Benchmark for CdCuSb (F-43m)

Lattice constant a. Calculations give 6.375 Å with PBE, 6.254 Å with PBEsol and 6.31 Å with r2SCAN. Experiment gives 6.275 Å (cubic), 6.262 Å (cubic fluorite-like) and 6.26 Å (C1).